DFT results

Formula & Space group & System & Theory & Remark & Result \\
\hline
Si(110) covered with hydrogen except at the reacting site & - & band of the Si-H stretch of SiH bonded to three Si (one mode per cell) at the reacting site after the step Si2H6(g) → SiH3* + SiH3* (at two bonded surface atoms (bare Si and bare Ge)), cell covering 1.3 square nanometres & rev-vdW-DF2 & the product may have lower forms & ν̃_harm 2096 cm^-1 \\
baddeleyite-type hafnium oxide & - & C$_{O}$–Sc$_{Hf}$ center, charge 0, spin 1/2, on the O site with 3 Hf at a mean 2.08 Å, about C1 symmetry, nucleus: O with 4 Hf at 2.11 to 2.27 Å, 2.55 Å from the atom with the most spin & DD-PBE0 on HSE06 geometries & - & isotropic part of the ¹⁷O hyperfine tensor -13.2 MHz; ¹⁷O dipolar hyperfine coupling T (A∥ = a$_{iso}$ + 2T) -4.21 MHz; local spin population from Voronoi analysis 0.031 electrons \\
wurtzite gallium nitride & P6$_3$mc & Mn$_{Ga}$–Si$_{Ga}$ center, most favourable atomic arrangement for each defect charge & HSE & the pair may not be bound; its two charges lie on unlike sites or axes; not checked against measurements & thermodynamic transition level ε(+2/+1) relative to the valence band maximum at a hydrostatic volumetric strain of -1.5% 0.471 eV; thermodynamic transition level ε(+2/+1) relative to the valence band maximum at a hydrostatic volumetric strain of +1.5% 0.437 eV; (+2/+1) charge transition level above the VBM at -2% biaxial strain in the (001) plane 0.365 eV; (+2/+1) charge transition level above the VBM at +2% biaxial strain in the (001) plane 0.356 eV; defect level E(+2/+1) − E$_v$ in the most stable orientation, uniaxially stressed along [100] to -1% strain 0.425 eV; defect level E(+2/+1) − E$_v$ in the most stable orientation, uniaxially stressed along [100] to +1% strain 0.444 eV \\
In_4 on TiN(111):F, with F in all sites of the next N layer & - & minimum-energy surface-parallel geometry & r²SCAN+rVV10 & an idealized termination & minimum In–In distance within the cluster 3.01 Å; d$_{min}$ to surface F 2.74 Å; net Bader charge of the cluster 0.60 e; μ$_{spin}$(cluster), Hirshfeld 0.4 μB; binding energy of the cluster to the surface, relative to the free cluster in the same frozen geometry (positive if bound) 0.82 eV \\
a-InZnO (In:Zn = 5:1) & - & Zn atom (neighbours O at 1.90, 1.97, 2.00 and 2.11 Å; nearest metal In at 3.00 Å), melt-quench model no. 6, without defects & r²SCAN & not checked against measurements; a learned potential made the glass & initial-state ΔBE(Zn 1s) vs. the Zn mean in the defect-free film -0.08 eV \\
monoclinic HfO$_2$(010) film contacted on both sides by Pt(111) & - & Hf atom (bonded to 7 O at 2.08 to 2.22 Å; 1.9 Å from the defect's centre; 5.1 Å into the monoclinic HfO2(010) from the electrode's outer plane) at an O vacancy (4.1 Å into the monoclinic HfO2(010) from the electrode's outer plane) in a stack & r²SCAN & one small model of the interface; atoms move off their sites; the defect has rebonded away from its first site & Bader atomic charge Q$_B$(Hf) in the electronic ground state 2.73 e; screening charge (electrons gained) on the core-hole atom in bands within roughly 1 eV of E$_F$ 0.23 \\
iridium oxide (IrO$_2$) & P4$_2$/mnm & V_Ir–S complex, sulfur with 3 O in its first coordination shell & r²SCAN & - & lowest of the three local vibrational mode energies of S (host atoms fixed) 50 meV; second-lowest of the three local vibrational mode energies of S (host atoms fixed) 53 meV; highest of the three localised-mode energies of sulfur (frozen host) 56 meV \\
first intermediate in the aqueous cleavage of the Si-N bond of Si(SiH3)(NH2)2-NHSiH3 (a cluster model of silicon-rich nitride) by HF with H3O⁺ & - & 3 further explicit waters, etchant at 1 mol/L, its parts already together, associative path; at this point: adduct & ωB97M-V/SMD//B3LYP-D4 & - & new-bond Si–O Wiberg index 0.45 \\
wurtzite Zn0.67Mg0.33O with Sc on 8.33% of the cation sites and compensating vacancies on 4.17% of the cation sites & - & stress-free, one quasi-random Zn26Mg16Sc4O48 cell & GGA-PBEsol & not checked against measurements; functionals disagree widely & kt2 (electromechanical coupling) 26.0 % \\
the reaction chd* → cyclo[CH2CHCHCHCHCH]* + H* on Ru(0001) precovered with 1.3 cod per nm² & - & 1.59 nm² cell, chd: 1,3-cyclohexadiene, cod: 1,5-cyclooctadiene & rev-vdW-DF2 & this method missed its lab check on clean surfaces' barriers; the clean surface's cell may differ in width; the top lies below the separated reactants or products & transition-state energy relative to that on the clean surface, both referenced to the gas phase 0.40 eV \\
fluorine-modified bixbyite In$_2$O$_3$(111) with bridging fluorine at an areal density of 3.4 atoms/nm² & - & etch step *InF + HF(g) → *InF-F + H (on 1 O) (HF splitting its H-F bond), at a site with one In that starts bonded to O at 2.15, O at 2.16, O at 2.20, O at 2.25, O at 2.27 and F at 2.28 Å, 1.78 nm² cell & r²SCAN+rVV10 & - & length of the newly formed In–F bond in the product 2.04 Å \\
amorphous In-Ga-Zn oxide (In:Ga:Zn = 3:1:1) & - & O atom (bonded to 3 In at 2.07 to 2.17 Å), defect-free, quenched sample 8 & LAK on r²SCAN geometries & such values missed their lab check; a learned potential made the glass & C_Q (e²qQ/h) of ¹⁷O 4.00 MHz \\